{"formula": "monoclinic PtPd (100) surface", "sg": "C2/m, monoclinic", "case": "4.6 Å film", "xc": "PBE", "surface energy [J/m²]": 1.5}
{"formula": "RhCuAl2", "sg": "P4/mmm", "case": "(110) surface, 8.4 Å film", "xc": "PBEsol", "surface energy [J/m²]": 1.6}
{"formula": "FeSi-type ruthenium monosilicide (001) surface", "sg": "P213, cubic", "case": "7.0 Å film", "xc": "MACE-MPA-0 (machine-learned potential)", "surface energy [J/m²]": 2.1}
{"formula": "fluorite-type titanium dihydride (111) surface", "case": "12.8 Å film", "xc": "PBE", "surface energy [J/m²]": 1.3}
{"formula": "orthorhombic HfZrSi2 (010) surface", "sg": "Pmc21, orthorhombic", "case": "10.5 Å film", "xc": "PBEsol", "surface energy [J/m²]": 2.5}
{"formula": "orthorhombic tantalum(V) oxide (Ta2O5)", "sg": "Pmmn, orthorhombic", "case": "(010) surface plane, 13.0 Å film", "xc": "rev-vdW-DF2", "remark": "doubtful: it includes the strain energy of another functional's geometry", "surface energy [J/m²]": 0.8}
{"formula": "monoclinic Al5GaSb6 (010) surface", "sg": "Cm, monoclinic", "case": "6.6 Å film", "xc": "r2SCAN", "surface energy [J/m²]": 0.7}
{"formula": "Ta3CN2", "sg": "Amm2", "case": "(010) surface, 4.6 Å film", "xc": "LDA", "remark": "doubtful: it includes the strain energy of another functional's geometry", "surface energy [J/m²]": 3.7}
{"formula": "δ1-molybdenum mononitride (11-20) surface", "case": "8.5 Å film", "xc": "LDA", "remark": "doubtful: it includes the strain energy of another functional's geometry", "surface energy [J/m²]": 2.6}
{"formula": "AuZnGa", "sg": "P-62m", "case": "(10-10) surface, 18.8 Å film", "xc": "r2SCAN", "surface energy [J/m²]": 0.9}
{"formula": "orthorhombic lanthanum tantalate (010) surface", "case": "15.0 Å film", "xc": "vdW-DF-C09", "remark": "doubtful: it includes the strain energy of another functional's geometry", "surface energy [J/m²]": 1.0}
{"formula": "tetragonal silicon dioxide (SiO2)", "sg": "I41/amd, tetragonal", "case": "(100) surface plane, 3.5 Å film", "xc": "SevenNet-l3i5 (machine-learned potential)", "surface energy [J/m²]": 0.8, "observed": "SiO2 (amorphous): mean surface energy 0.26 J/m² (296 K, total surface energy (enthalpy), heat of solution)"}
{"formula": "cubic dipotassium sulfide (K2S)", "sg": "Fm-3m, cubic", "case": "(111) surface plane, 17.0 Å film", "xc": "PBE", "remark": "doubtful: it includes the strain energy of another functional's geometry", "surface energy [J/m²]": 0.2}
{"formula": "AgFeAs", "sg": "P4/nmm", "case": "(001) surface, 6.1 Å film", "xc": "SevenNet-l3i5 (machine-learned potential)", "surface energy [J/m²]": 0.3}
{"formula": "CuO", "sg": "P42/mmc", "case": "(101) surface, 5.1 Å film", "xc": "PBE", "surface energy [J/m²]": 0.5}
{"formula": "wurtzite aluminum nitride (10-10) surface", "case": "5.4 Å film", "xc": "PBEsol", "remark": "doubtful: it includes the strain energy of another functional's geometry", "surface energy [J/m²]": 2.1}
{"formula": "rhombohedral magnesium germanium nitride (MgGeN2)", "sg": "R-3m, rhombohedral", "case": "(10-10) surface plane, 5.1 Å film", "xc": "PBE+D3", "remark": "doubtful: it includes the strain energy of another functional's geometry", "surface energy [J/m²]": 2.1}
{"formula": "cubic palladium (Pd)", "sg": "Fm-3m, cubic", "case": "(111) surface plane, 13.4 Å film", "xc": "PBE", "remark": "doubtful: it includes the strain energy of another functional's geometry", "surface energy [J/m²]": 1.4, "observed": "Pd (fcc, Fm-3m): mean surface energy 2.1 J/m²"}
{"formula": "hexagonal lead sulphide (PbS)", "sg": "P63mc, hexagonal", "case": "(11-20) surface plane, 6.2 Å film", "xc": "PBEsol", "surface energy [J/m²]": 0.5}
{"formula": "Cd3SeTe2", "sg": "Imm2", "case": "(010) surface, 20.2 Å film", "xc": "bond-order (force field)", "surface energy [J/m²]": 0.6}
{"formula": "trigonal niobium subcarbide (Nb2C)", "sg": "P-3m1, trigonal", "case": "(10-10) surface plane, 8.1 Å film", "xc": "PET-OMat-S (machine-learned potential)", "surface energy [J/m²]": 2.7}
{"formula": "orthorhombic Ti2CSi (100) surface", "sg": "Pmn21, orthorhombic", "case": "8.9 Å film", "xc": "PW91", "remark": "doubtful: it includes the strain energy of another functional's geometry", "surface energy [J/m²]": 1.9}
{"formula": "ThCr2Si2-type BaCo2As2", "sg": "I4/mmm", "case": "(101) surface, 3.8 Å film", "xc": "PBE", "surface energy [J/m²]": 0.8}
{"formula": "wurtzite magnesium selenide (11-20) surface", "sg": "P63mc, hexagonal", "case": "4.2 Å film", "xc": "revTPSS", "remark": "doubtful: it includes the strain energy of another functional's geometry", "surface energy [J/m²]": 0.4}
{"formula": "D023 zirconium trialuminide (100) surface", "case": "4.0 Å film", "xc": "PBEsol", "surface energy [J/m²]": 1.9}
{"formula": "SnGeO4", "sg": "P21212", "case": "(010) surface, 5.1 Å film", "xc": "PBE", "surface energy [J/m²]": 1.0}
{"formula": "HfTaB2", "sg": "P4/mmm", "case": "(110) surface, 7.0 Å film", "xc": "PET-OMAD-S (machine-learned potential)", "surface energy [J/m²]": 2.1}
{"formula": "alpha-silver aluminum oxide (11-20) surface", "case": "5.8 Å film", "xc": "LDA", "remark": "doubtful: it includes the strain energy of another functional's geometry", "surface energy [J/m²]": 1.5}
{"formula": "tetragonal NaGaSe2 (101) surface", "sg": "I4/mcm, tetragonal", "case": "4.9 Å film", "xc": "PBE", "surface energy [J/m²]": 0.1}
{"formula": "orthorhombic PdPtSn8 (100) surface", "sg": "C222, orthorhombic", "case": "6.4 Å film", "xc": "PET-OMat-S (machine-learned potential)", "surface energy [J/m²]": 0.4}
{"formula": "hexagonal CoFe (11-20) surface", "sg": "P-6m2, hexagonal", "case": "6.2 Å film", "xc": "PBE", "remark": "not the ground state", "surface energy [J/m²]": 2.1}
{"formula": "monoclinic Hf2N2O (100) surface", "sg": "C2/m, monoclinic", "case": "4.4 Å film", "xc": "PBEsol", "surface energy [J/m²]": 2.0}